Experiment gives MgTiO3 (R-3) at ambient pressure a band gap of 3.7 eV (298 K). With PBEsol, we obtain for geikielite (MgTiO$_3$) (at 9 GPa) a calculated bandgap energy of 3.7 eV.
Calculations on tetragonal Pb$_3$SnTi$_2$O$_9$ (space group #123) with HSE06 yield a calculated minimum vertical band gap of 2.904 eV.
Calculations on monoclinic WSe$_3$ (space group #14) with PBEsol (remark: doubtful: it includes the strain energy of another functional's geometry) yield a formation energy per atom of 0.0 eV per atom.
Calculations on orthorhombic ordered W$_{0.75}$Mo$_{0.25}$Se$_2$ (space group #25) (+3% uniaxial strain along [010]) with PBE+D3(BJ) yield a calculated bandgap energy of 1.0 eV.
Calculations on w-BN (space group #186) (+2% biaxial strain in the (10-10) plane, other dimensions held) with PBE yield an avg. NN distance r$_{NN}$ of 1.572 angstrom, a d$_{min}$(N–first shell) of 1.572 angstrom and a longest N bond length in the first coordination shell of 1.617 angstrom.
Calculations on cubic TiSiO$_4$ (space group #216) (at 6 GPa) with PBEsol yield a lattice constant a of 7.785 angstrom, a calculated density of 1.970 g/cc, an avg. NN distance r$_{NN}$ of 1.630 angstrom, a d$_{min}$(Ti–first shell) of 1.768 angstrom, a longest Ti bond length in the first coordination shell of 1.768 angstrom and a volume change of -4.594 %.
Experimentally, InS (Pnnm) has a formation enthalpy of -0.7157 eV/atom (298.15 K). With PBE, we obtain for cubic InS (space group #221) a formation energy per atom of -0.2 eV per atom.
Experimentally, InP (F-43m) has a shear modulus of 34 GPa and a Young's modulus of 89 GPa. With PET-OMAD-S (machine-learned potential), we obtain for hexagonal InP (space group #187) a Hill-averaged shear modulus G$_H$ of 22.96 GPa, an aggregate Young's modulus Y (VRH) of 62.11 GPa and a relative energy vs. the sphalerite-type polymorph of 340.5 meV per atom.